{"compound": "YIr3Si2", "space_group": "Imma", "method": "r²SCAN", "ħω_p [eV]": 3.54, "rms electron group velocity at E_F [×10⁵ m/s]": 5.76, "bulk resistivity × electron mean free path [×10⁻¹⁶ Ω m²]": 24.8, "smallest principal plasma frequency [eV]": 2.42, "largest intraband plasma frequency [eV]": 5.00, "ρλ product along the best axis [×10⁻¹⁶ Ω m²]": 14.6}
{"compound": "hexagonal Sc3Pd5In", "space_group": "P6_3/mcm, #193", "method": "r²SCAN", "ħω_p [eV]": 3.48, "rms electron group velocity at E_F [×10⁵ m/s]": 4.08, "bulk resistivity × electron mean free path [×10⁻¹⁶ Ω m²]": 18.5, "smallest principal plasma frequency [eV]": 3.42, "largest intraband plasma frequency [eV]": 3.59, "ρλ product along the best axis [×10⁻¹⁶ Ω m²]": 17.5}
{"compound": "monoclinic Cs2YPaSe4", "space_group": "P2/m, #10", "method": "r2SCAN+rVV10", "ħω_p [eV]": 0.77, "rms electron group velocity at E_F [×10⁵ m/s]": 1.14, "bulk resistivity × electron mean free path [×10⁻¹⁶ Ω m²]": 140, "smallest principal plasma frequency [eV]": 0.35, "largest intraband plasma frequency [eV]": 1.00, "ρλ product along the best axis [×10⁻¹⁶ Ω m²]": 86.9}
{"compound": "tetragonal Hf2NbRh", "space_group": "P4/mmm, #123", "method": "r²SCAN", "ħω_p [eV]": 4.64, "rms electron group velocity at E_F [×10⁵ m/s]": 4.21, "bulk resistivity × electron mean free path [×10⁻¹⁶ Ω m²]": 10.6, "smallest principal plasma frequency [eV]": 3.40, "largest intraband plasma frequency [eV]": 5.15, "ρλ product along the best axis [×10⁻¹⁶ Ω m²]": 8.88}
{"compound": "tetragonal ScVSn", "space_group": "P4/nmm, #129", "method": "r²SCAN", "ħω_p [eV]": 2.39, "rms electron group velocity at E_F [×10⁵ m/s]": 2.32, "bulk resistivity × electron mean free path [×10⁻¹⁶ Ω m²]": 20.9}
{"compound": "CoPt", "space_group": "Cm", "method": "r²SCAN", "ħω_p [eV]": 5.67, "rms electron group velocity at E_F [×10⁵ m/s]": 4.86, "bulk resistivity × electron mean free path [×10⁻¹⁶ Ω m²]": 9.37, "smallest principal plasma frequency [eV]": 5.02, "largest intraband plasma frequency [eV]": 6.70, "ρλ product along the best axis [×10⁻¹⁶ Ω m²]": 6.35}
{"compound": "orthorhombic BaCuSi2", "space_group": "Pmmn, #59", "method": "r²SCAN", "ħω_p [eV]": 3.66, "rms electron group velocity at E_F [×10⁵ m/s]": 6.02, "bulk resistivity × electron mean free path [×10⁻¹⁶ Ω m²]": 23.8, "smallest principal plasma frequency [eV]": 0.87, "largest intraband plasma frequency [eV]": 4.51, "ρλ product along the best axis [×10⁻¹⁶ Ω m²]": 16.0}
{"compound": "tetragonal Ti5TaIr2", "space_group": "P-4m2, #115", "method": "r²SCAN", "ħω_p [eV]": 2.73, "rms electron group velocity at E_F [×10⁵ m/s]": 2.27, "bulk resistivity × electron mean free path [×10⁻¹⁶ Ω m²]": 16.8, "smallest principal plasma frequency [eV]": 2.36, "largest intraband plasma frequency [eV]": 2.89, "ρλ product along the best axis [×10⁻¹⁶ Ω m²]": 15.2}